First-principles data

Fe4Zn3 in I4/mmm, no. 139
functional: DFT (PBEsol)
incompressibility: 132 GPa

La4Y4BiSb3 in I4mm
functional: SevenNet-l3i5 (machine-learned potential)
incompressibility: 58 GPa

La2MgSi3Zn4 in P-4m2, no. 115
functional: DFT (PBEsol)
incompressibility: 84 GPa

Nb5Ni in Cmmm
functional: PET-OMat-S (machine-learned potential)
incompressibility: 178 GPa